Computed values

Rh (Fm-3m), Cu migration by the vacancy mechanism, on Rh's site, paired with a vacancy of Rh by DFT-r2SCAN (remark: not checked against measurements) => activation energy for migration in three dimensions 1.65 eV, highest saddle-point energy for solute jumps, relative to the most stable solute–vacancy pair 0.91 eV, E_b(solute–vacancy), with E_b > 0 for attraction 0.03 eV
clean TiN (100) facet, reaction [C2F3O2]* + Ru(EtCp)2 → EtCp* + [C2F3O2]Ru(EtCp)* (Ru(EtCp)2 = bis(ethylcyclopentadienyl)ruthenium) at a full inhibitor layer of CF3COOH (bound by CF3COOH → C2O2F3* + ½ H2; 5.6 per nm²), 1.78 nm² cell, gas at 10 Pa by transition-state theory on r2SCAN+rVV10 (remark: not checked against measurements; from a constrained structure, not a true saddle; the final products' energy is unknown; with estimated vibrations) => lg(r_net / s⁻¹) per site, competing pathways excluded, T = 150 °C -80.5, lg(r_net / s⁻¹) per site, competing pathways excluded, T = 250 °C -65.3, lg(r_net / s⁻¹) per site, competing pathways excluded, T = 350 °C -54.9
Ru(0001)-p(2×2)-O (θ = 1/4, hcp sites), surface Ru atom (bonded to O and 9 Ru, and to C of the adsorbate; 1.1 Å below the adsorbate-free surface's top heavy atom) beside intact adsorbed COS, coverage 0.99 per nm² by PBEsol ΔSCF on r2SCAN+rVV10 geometries (remark: its lab check passed, but had no case like this; partly dissociated, with a bond stretched by over 18%; at best metastable, as a reacted form is lower) => Ru 3d5/2 core-electron binding energy (CEBE) from E_F on a scale anchored to one measured line 280.05 eV, Ru 3d5/2 chemical shift referenced to the substrate's own Ru 3d5/2 line 0.06 eV
wurtzite gallium mononitride (P6₃mc), O at an interstitial site by DFT-r2SCAN => distance between O and its nearest neighbor N in the +1 charge state 1.35 Å, distance between O and its nearest neighbor N in the 0 charge state 1.45 Å, distance between O and its nearest neighbor Ga in the -2 charge state 1.91 Å